First-principles data

According to r²SCAN, Cu₂CdSiSe₂S₂ in C2 has a strongest infrared line of 484 cm-1, a strongest infrared line's intensity of 547 km/mol, a total infrared intensity of 1966 km/mol and a highest polar longitudinal frequency of 507 cm-1.